First-principles data

interstitial O in amorphous InGaZnO4 of low density (5.53 g/cm³), at a site where it rests at charge 0 as a peroxide ion, with O bonded to In at 2.29 Å, In at 2.29 Å, and O bonded to In at 2.12 Å, In at 2.22 Å, In at 2.31 Å | DD-PBE0 (remark: a learned potential made the glass; not checked against measurements, and a related check on crystals missed; a single hole may be bound too weakly; one site in one model) | E_CBM - E(0/-) 1.51 eV | E_CBM - E(-/2-) 1.87 eV | acceptor ionization energy (0/-) 1.98 eV | E(-/2-) - E_VBM 1.61 eV
CH3CH2CH3 adsorbed on Ni/Si-terminated NiSi(111) | detailed balance with unit sticking on optB88-vdW//rev-vdW-DF2 (remark: the same calculation in rev-vdW-DF2 missed its lab check on binding energies) | log10 of the desorption rate constant in s⁻¹ at 200 °C 11.0 | log10 of the desorption rate constant in s⁻¹ at 300 °C 11.6 | log10 of the desorption rate constant in s⁻¹ at 400 °C 12.0
a-HfO2 (6.7 OH/nm²), reaction O-H* + MoOF4 → O-MoF4(OH)*, supercell area of 1.19 nm² | optB88-vdW//r2SCAN+rVV10 (remark: r2SCAN+rVV10 missed its lab check on barriers; a higher saddle may lie on the way; one patch of a glass that a learned potential made; other bonds change too; the saddle may be that of another motion) | apparent activation energy relative to the separated reactants -0.86 eV
amorphous SiO2 with a surface OH density of 4.1 nm⁻², band of the Si-O stretch of O bonded to Hf and Si (mixed with the antisymmetric Hf-O stretch of O bonded to Hf and Si; the 3rd highest in wavenumber of 3 such; one mode per cell) at the reacting site after the step O-H* + (O)2HfCl2* → (O)3HfCl* + HCl (earlier: HfCl4 binds at O-H and loses Cl as HCl, then the grafted group loses Cl as HCl to another O-H), simulation cell of 1.5 nm² | rev-vdW-DF2 (remark: one small patch, and a learned potential made the glass; the product may have lower forms) | mean length of the bonds involved in the stretch 1.639 angstrom
atomic B on the stepped Mo(321) surface, 1.8 B/nm², most stable site | BEEF-vdW on rescaled rev-vdW-DF2 geometries (remark: the same calculation in rev-vdW-DF2 missed its lab check on pure metals) | boron adsorption energy ΔE_ads referenced to BH3(g) − 3/2 H2(g) (negative values are exothermic) -1.07 eV
reaction Ni(iPr-amd)2* → Ni(iPr-amd)* + iPr-amd* on Al/Ni-terminated NiAl(110), iPr-amd: N,N'-diisopropylacetamidinate | r2SCAN+rVV10//rev-vdW-DF2 (remark: the same calculation in rev-vdW-DF2 missed its lab check; the barrier may be far too high, as the path may not begin at the reactant's lowest pose; only an estimate, as no saddle converged) | forward activation barrier from the adsorbed reactant 1.17 eV | transition-state energy relative to the gas-phase reactant -1.05 eV
corundum (aluminum(III) oxide), germanium–vacancy defect pair (Ge(Al)–Va(O)), lowest-energy configuration for each charge state | HSE (remark: the supercell may bias an open shell's anisotropy; not checked against measurements) | dE_f/dε for biaxial strain in the (001) plane, tension positive, q = 0 -124 meV/% | dE_f/dε for uniaxial stress ∥ [100] (ε > 0 in tension, q = 0, min. over orientations) -62 meV/% | dE_f/dε for uniaxial stress ∥ [100] (ε > 0 in tension, q = 0, max. over orientations) -15 meV/%
wurtzite AlN (P63mc), O on N's site next to a vacancy of N, charge +1, spin 1/2, about Cs symmetry, nucleus: Al with 2 N at 1.88 Å and 1 O at 1.99 Å, with the most spin | HSE (remark: the isotropic part lacks core polarization) | aluminum-27 A-tensor principal value closest to zero 387 MHz | intermediate-magnitude principal value of the ²⁷Al hyperfine tensor 393 MHz | ²⁷Al principal hyperfine constant Aii (largest in magnitude) 451 MHz
gaseous C2H2 | PBE0-D3(BJ) | C-H bond distance 1.06 angstrom | C-C distance 1.20 Å
reaction Rh(acac)(CO)2(g) + 6 H2O(g) → Rh(s) + 3 CO2(g) + 4 CO(g) + 19/2 H2(g), acac: acetylacetonate | rev-vdW-DF2 (remark: this method missed its lab check, putting depositions too far uphill) | ΔE_rxn (electronic) 7.23 eV | Gibbs free energy change at 200 °C for gaseous reactants and products each at 1 bar -0.33 eV | Gibbs free energy change at 300 °C for gaseous reactants and products each at 1 bar -1.49 eV | Gibbs free energy change at 400 °C for gaseous reactants and products each at 1 bar -2.68 eV
a 5-atom Cu cluster on bare CoSi2(111), ending in a Si-Co-Si trilayer, lowest flat-lying form | r2SCAN+rVV10 | shortest Cu-Cu bond length in the cluster 2.48 angstrom | shortest distance to a surface Si atom 2.34 angstrom | qB(cluster) 0.05 e | net spin magnetisation of the cluster by Hirshfeld partitioning 0.0 μB | cluster–substrate binding energy excluding the relaxation of the detached cluster (positive = bound) 15.40 eV
single Mo atom on S-deficient freestanding monolayer 1T-SnS2, with a closest pair of S atoms removed from the top and bottom surfaces | r2SCAN+rVV10 (remark: not checked against measurements) | out-of-plane migration barrier through the layer from the landing site 1.75 eV
Au substituting for Se in free-standing monolayer 2H-WSe2 | rev-vdW-DF2 (remark: not checked against measurements) | formation energy when neutral (from fcc Au and solid Se) 3.21 eV
Si4O5N2 in the amorphous state, one NO molecule, lowest-energy solute site in one amorphous cell, centred 2.89 Å from the nearest atom of the solute-free host, minimum solute–host separation r(N–O) = 2.88 Å | rev-vdW-DF2 on r2SCAN+rVV10 geometries (remark: not checked against measurements; a learned potential made the glass; the search can miss sites where the gas takes an electron or reacts) | gas insertion energy E_ins (w.r.t. the free gas, negative for binding) -0.33 eV
the reaction AlH3F* + WOF3* → WHOF3* + AlH2F* on W(110) | harmonic transition-state theory on optB88-vdW//rev-vdW-DF2 (remark: the same calculation in rev-vdW-DF2 missed its lab check on barriers; the saddle is only one stage's, and another may be higher; DFT didn't follow the whole path) | log10(kf/s⁻¹) at 200 °C, per site at unit coverages -1.2 | log10(kf/s⁻¹) at 300 °C, per site at unit coverages 1.3 | log10(kf/s⁻¹) at 400 °C, per site at unit coverages 3.1 | log10 of the reverse rate constant in s⁻¹ at 300 °C, per site at unit coverages 7.7
the reaction SiH2I* → SiHI* + H* on Co/Si-terminated CoSi(100) | optB88-vdW//rev-vdW-DF2 (remark: not checked against measurements; a bond is so stretched that an adsorbate may be little more than its pieces) | reaction energy E_rxn, non-interacting separate adsorbates 0.26 eV
organosilicate glass (SiCOH) with CH3/Si = 1 (Si22C22O33H66 model), one CO2 molecule, diffusion bottleneck in a single cell, its center 1.48 Å from the closest atom of the guest-free glass, closest contact d(O–H) = 2.48 Å | r2SCAN on r2SCAN+rVV10 geometries (remark: not checked against measurements; the glass is a bond-switching model) | permeation barrier (highest point on the lowest-barrier path through the glass, relative to the free gas) 0.33 eV | energy barrier for diffusion along the easiest path through the glass (highest point minus lowest-energy site) 0.44 eV
silicon-rich hydrogenated amorphous silicon nitride (SiN:H) with 13% H (modelled as Si52N56H16), reaction Si-Si + H2O → Si-OH + H-Si of one molecule with one Si-Si bond, at one 2.58 Å bond picked as typical, with the attacked Si bonded to 3 N and 1 Si, and the leaving Si to 3 N and 1 Si at angles of 100°, 117° and 123° to the bond | PBE0-D3(BJ) on r2SCAN+rVV10 geometries (remark: not checked against measurements; the glass is a bond-switching model) | initial-state energy (molecule next to the bond) referenced to the free gas and the bare glass 0.14 eV
the reaction IrCl* + H* → Ir* + HCl* on Ir(111) | harmonic transition-state theory on r2SCAN+rVV10//rev-vdW-DF2 (remark: the same calculation in rev-vdW-DF2 missed its lab check on barriers; only an estimate, as no saddle converged) | log10(kf/s⁻¹) at 200 °C, per site at unit coverages -10.7 | log10(kf/s⁻¹) at 300 °C, per site at unit coverages -6.5 | log10(kf/s⁻¹) at 400 °C, per site at unit coverages -3.5 | log10 of the reverse rate constant in s⁻¹ at 300 °C, per site at unit coverages 11.8
gas-phase reaction CF2Cl2 → CFCl2 + F | r2SCAN-D4//PBE0-D3(BJ) | bond dissociation energy at 298 K (as an enthalpy) 462.3 kJ/mol
amorphous SiOCN (hydrogen content 11 at.%, cell composition Si40O40N18C10H14), one Cl2 molecule, at the bottleneck window of one cell, a ring made up of 11 Si, 1 C, 3 N and 7 O, centered 2.12 Å from the nearest atom of the guest-free glass, shortest contact r(Cl···H) = 2.46 Å | rev-vdW-DF2 on r2SCAN+rVV10 geometries (remark: not checked against measurements; the glass is a bond-switching model; for the intact gas, which may also react with the glass) | permeation barrier (highest point on the lowest-barrier path through the glass, relative to the free gas) 0.46 eV | energy barrier for diffusion along the easiest path through the glass (highest point minus lowest-energy site) 1.15 eV
hafnium zirconate (HfZrO4) (No. 7), platinum at the hafnium position, M_tot = 1 μ_B at q = -1, M_tot = 0 μ_B at q = -2, metastable state at q = -2 | DD-r2SCAN + one-dimensional multiphonon theory with HSE06 coupling (remark: one vibration describes it poorly; such values missed their lab check badly, and real capture can be far faster) | electron capture cross-section σn at room temperature via direct multiphonon emission, defect charge q = -1 before capture 1.3e-20 cm²
a free-standing (110) film of 10 cation layers cut from rock salt (Fm-3m) MgO, 2×2 cell, with 2 × (O replaced by 2 F) on each face per 50 Å² cell | r2SCAN+rVV10 (remark: not checked against measurements) | effective coordination number (ECN) in cation layer 1 from the surface, top and bottom averaged 4.3 | effective coordination number (ECN) in cation layer 2 from the surface, top and bottom averaged 5.9 | effective coordination number (ECN) in cation layer 3 from the surface, top and bottom averaged 5.9 | effective coordination number (ECN) in cation layer 4 from the surface, top and bottom averaged 6.0 | effective coordination number (ECN) in cation layer 5 from the surface, top and bottom averaged 6.0
Ru(EtCp)2 adsorbed on bare Ru(0001), coverage 0.99 per nm², intact | r2SCAN+rVV10 (remark: this method missed its lab check; at best metastable, as a reacted form is lower in r2SCAN+rVV10) | adsorbate binding energy Eb (more negative = stronger binding) -1.70 eV
free pair of neutral vanadium and niobium atoms, classical trajectories on the repulsive branch of the lowest potential curve found, at the stated c.m. energy | scalar-relativistic LDA (remark: not checked against measurements) | elastic momentum-transfer cross section Qm at 100 eV 3.52 Å² | elastic momentum-transfer cross section Qm at 300 eV 2.33 Å² | elastic momentum-transfer cross section Qm at 1000 eV 1.32 Å² | elastic momentum-transfer cross section Qm at 3000 eV 0.668 Å²
gas-phase DEA reaction MoHCl + e⁻ → MoH + Cl⁻ | B2GP-PLYP-D3(BJ)//ωB97X-D3(BJ) (remark: not checked against measurements) | thermodynamic threshold (T = 0 K) 0.41 eV
initial complex formed between CuI and CH3OH in the gas phase before protolytic cleavage to Cu(CH3O) and HI, spin-zero state | ωB97X-D3(BJ) | separation of the hydrogen and iodine atoms between which the reaction forms a bond 4.83 angstrom | Mayer bond order (MBO) of the H–I bond created during the reaction 0.00
single oxygen vacancy near the interface between (100)-oriented orthorhombic Hf0.5Zr0.5O2 and the amorphous SiO2 beneath it, site with 1 Hf and 1 Si neighbors in amorphous SiO2, 0.6 Å away from interface 1 | TASK (remark: one site in one model; a metastable level in HSE06; the same calculation in HSE06 missed its lab check) | position of the +1/0 level above the valence-band top of orthorhombic Hf0.5Zr0.5O2 2.33 eV
SiH3(NEt2) adsorbed on bare Si(100), with buckled dimers (p(2×2)), molecular adsorption, coverage 0.85 nm⁻² | r2SCAN+rVV10 (remark: this method missed its lab check; at best metastable, as a reacted form is lower in r2SCAN+rVV10) | adsorbate binding energy Eb (more negative = stronger binding) -1.72 eV
O interstitial in amorphous In-Ga-Zn-O (In:Ga:Zn = 1:3:2), site hosting a peroxo group at net defect charge 0, with Ga–O (1.87 Å) and Zn–O (2.07 Å) bonds to one atom and two In–O bonds (2.19, 2.25 Å) to the other | HSE (remark: a learned potential made the glass; not checked against measurements, and a related check on crystals missed; a single hole may be bound too weakly; one site in one model) | E_CBM - E(0/-) 0.76 eV | E_CBM - E(-/2-) 1.79 eV | acceptor ionization energy (0/-) 2.01 eV | E(-/2-) - E_VBM 0.98 eV
the aqueous cleavage of the Si-O bond of Si(CH2NH2)(OH)2-OSiH3 (a cluster model of a low-k film or a silane's monolayer) by HF2⁻, 3 further explicit waters, etchant at 1 mol/L, associative path | PBE0-D3(BJ)/SMD//B3LYP-D4 (remark: this method missed its lab check) | relative Gibbs energy of the pre-reactive complex (25 °C, separated reactants as zero) -42.8 kJ/mol | relative Gibbs energy of TS1 (Si-F formation, 25 °C, separated reactants taken as zero) -15.9 kJ/mol | Gibbs energy of the addition intermediate at 25 °C measured from the isolated reactants -35.9 kJ/mol | ΔG‡(TS2) with respect to the separated reactants for Si–O bond scission at 25 °C 3.5 kJ/mol | ΔGPC relative to isolated reactants (T = 25 °C) -28.3 kJ/mol
gas-phase reaction As(NMe2)2 → As(NMe2) + NMe2 | ωB97M-V//PBE0-D3(BJ) (remark: not checked against measurements; spin-contaminated; a ground state's spin is unsure) | bond dissociation energy at 298 K (as an enthalpy) 229.9 kJ/mol | ΔGr at 298 K and 1 bar 180 kJ/mol | ΔGr at 500 K and 1 bar 145 kJ/mol | ΔGr at 700 K and 1 bar 110 kJ/mol